Calculated properties

HfMoO4 [C2/m] by r2SCAN+U → field gradient Vzz (Hf) 16.6 ×10²¹ V/m², field gradient's asymmetry (Hf) 0.59, quadrupole coupling size (Hf) 1356 MHz, highest NQR line (Hf) 280 MHz, field gradient Vzz (Mo) -9.78 ×10²¹ V/m², field gradient's asymmetry (Mo) 0.29
C17H13NO2 [P21] by r2SCAN+rVV10 → energy of formation -0.1 eV/atom
AgPdSnSe4 [Imma] by r²SCAN → states at the Fermi level per eV per atom of its element (Ag 4d) 0.060, states at the Fermi level per eV per atom of its element (Pd 4d) 0.67, states at the Fermi level per eV per atom of its element (Sn 5s) 0.051, states at the Fermi level per eV per atom of its element (Sn 5p) 0.048, states at the Fermi level per eV per atom of its element (Se 4p) 0.32
Tl3La2PuS6 [C2/m] by r2SCAN+rVV10 → energy of formation -1.7 eV/atom
La2AuSb [Cmcm] by r2SCAN+rVV10 → theoretical band gap 0.0 eV
La10MgGa9O30 [P-1] by r²SCAN → electrons per atom (filled shells, Ga 4p) 0.7, band centre from the Fermi level (filled shells, Ga 4p) -3.40 eV, electrons per atom (filled shells, O 2p) 4.9, band centre from the Fermi level (filled shells, O 2p) -1.73 eV
TaNi9Ge2 [P4/mmm] by r²SCAN → states at the Fermi level 0.31 per eV per atom
ordered Sr0.5Ca0.5SnTe2 [P2/m] by r2SCAN+rVV10 → mean electron mass 0.30 m_e
Cu2ZnO3 [Pmmn] by r²SCAN → energy above hull 65 meV/atom, cohesive energy 3.96 eV/atom, density 6.50 g/cm³
ZnAuF6 [R-3] by HSE06 → sizes of the largest moments within atomic spheres (Au) 0.42 μB, sizes of the largest moments within atomic spheres (F) 0.19 μB
Y2Rh4IrB4 [Fmmm] by r²SCAN → mean interband ε2 from 800 to 2500 nm 28
SrAgIn4 [Cmcm] by r²SCAN → colour CIELAB (L*) 88, colour CIELAB (a*) 0.00, colour CIELAB (b*) 3, colour CIELAB (C*) 3